First-principles data

Formula; Space group; Method; Enthalpy of formation [eV per atom]
CsFe2OCl5; C2/m; r²SCAN+U+rVV10; -1.4
monoclinic AuTlP; No. 12; r²SCAN+rVV10; -0.1
hexagonal Ti₄SnB₄S; No. 187; r²SCAN; -1.1
orthorhombic ThI₂Cl₂; No. 24; GGA-PBE; -1.7